compound, space group, functional, result
Y(OH)2Cl, P21/m, HSE06 hybrid DFT, calculated least direct gap 6.20 eV
TiF2, Fm-3m, r2SCAN meta-GGA, calculated least direct gap 2.05 eV
Pb2Lu2O5, P21/m, HSE06 hybrid DFT, calculated least direct gap 2.59 eV; density 9.81 g/cm³
MnCs2Se2, Ibam, r2SCAN meta-GGA, calculated least direct gap 2.72 eV
Rb2CrO4, C2/m, HSE06 hybrid DFT, calculated least direct gap 4.59 eV
MnCuK2F8, P4/m, HSE06 hybrid DFT, calculated least direct gap 3.20 eV
CsBeF3, Ama2, r²SCAN0, calculated least direct gap 10.05 eV; density 3.49 g/cm³; energy above competing phases 1 meV/atom
UBi2O6, P-3m1, HSE06 hybrid DFT, calculated least direct gap 3.08 eV
VMgO3, Cmcm, HSE06 hybrid DFT, calculated least direct gap 4.25 eV
TiBa2TeO6, P4mm, HSE06 hybrid DFT, calculated least direct gap 3.30 eV; density 6.11 g/cm³; energy above competing phases 109 meV/atom
GaOCl, Pmmn, HSE06 hybrid DFT, calculated least direct gap 5.55 eV
TaLi3Se4, I-42m, HSEsol, calculated least direct gap 3.36 eV; density 4.39 g/cm³; energy above competing phases 69 meV/atom
Cu2CsICl2, P2_1/m, HSEsol, calculated least direct gap 3.50 eV; calculated band gap with spin-orbit coupling 3.43 eV; density 4.45 g/cm³; energy above competing phases -13 meV/atom
SnAs2O7, P2_1/c, r²SCANh, calculated least direct gap 4.42 eV; density 3.72 g/cm³; energy above competing phases 36 meV/atom
Li7N2Cl, R3m, r²SCANh, calculated least direct gap 2.70 eV; density 1.65 g/cm³
VAlO4, P-1, HSE06 hybrid DFT, calculated least direct gap 4.75 eV